rev-vdW-DF2 predicts that the reaction Rh(acac)(cod)* → Rh(CH3C(O)CHC(CH2)O)(cod)* + H* on Rh(211) precovered with 11.2 B per nm² (1.78 nm² cell, acac: acetylacetonate, cod: 1,5-cyclooctadiene) (remark: the surface itself rearranges) has a d(C–H) at the transition state for the bond being cleaved of 1.53 Å, an imaginary frequency of the transition state (magnitude, rigid slab) of 982 cm^-1, a net adsorbate charge at the transition state from Bader analysis of -0.70 e and a zero-point energy correction to the forward activation energy of -0.13 eV.

rev-vdW-DF2 predicts that the step Ru(p-cymene)(C6H8)* → Ru(cyclo-C(CH(CH3)2)CHCHC(CH2)CHCH)(C6H8)* + H* on Ru(0001) + 5.7 CO/nm² (1.59 nm² cell, chd: 1,3-cyclohexadiene, cymene: p-cymene) has a d(C–H) at the transition state for the bond being cleaved of 1.44 Å, an imaginary frequency of the transition state (magnitude, rigid slab) of 841 cm^-1, a net adsorbate charge at the transition state from Bader analysis of 0.18 e and a zero-point energy correction to the forward activation energy of -0.14 eV.